First-principles data

Compound & Space group & Functional & Result \\
\hline
ordered Pt$_2$Sn$_{0.5}$Si$_{0.5}$ & #166 & DFT-r2SCAN & average Bader volume of Pt 19.9 Å³; average Bader volume of Sn 16.0 Å³; average Bader volume of Si 7.0 Å³ \\
Sr2Ca2MnFe3O12 & Pm & r2SCAN+U & average Bader volume of Sr 14.6 Å³; average Bader volume of Ca 11.5 Å³; average Bader volume of Mn 6.7 Å³; average Bader volume of Fe 6.6 Å³; average Bader volume of O 11.8 Å³ \\
K$_2$Li$_2$PaSe$_4$ & #12 & r2SCAN+rVV10 & average Bader volume of K 22.3 Å³; average Bader volume of Li 3.6 Å³; average Bader volume of Pa 21.4 Å³; average Bader volume of Se 40.6 Å³ \\
Pt$_2$GaSi$_2$ & #194 & DFT-r2SCAN & average Bader volume of Pt 23.4 Å³; average Bader volume of Ga 13.2 Å³; average Bader volume of Si 10.7 Å³ \\
SrLa$_4$Y$_3$Te$_8$ & #166 & r2SCAN+rVV10 & average Bader volume of Sr 18.8 Å³; average Bader volume of La 25.1 Å³; average Bader volume of Y 17.6 Å³; average Bader volume of Te 42.7 Å³ \\
Sc$_3$CoPd$_2$ & #123 & DFT-r2SCAN & average Bader volume of Sc 10.9 Å³; average Bader volume of Co 21.4 Å³; average Bader volume of Pd 24.4 Å³ \\
K$_2$PdS$_8$O$_{26}$ & #2 & DFT-r2SCAN & average Bader volume of K 20.4 Å³; average Bader volume of Pd 18.5 Å³; average Bader volume of S 4.1 Å³; average Bader volume of O 16.7 Å³ \\
Sc4BBr5 & C2/m & DFT-r2SCAN & average Bader volume of Sc 11.7 Å³; average Bader volume of B 22.9 Å³; average Bader volume of Br 33.2 Å³ \\